DFT results

SOGGA11 gives Au substituting for Sn in Ti3Sn in Pm-3m (1 in 8) a density of states within about 0.4 eV of the Fermi level of 1.459 states/eV per atom.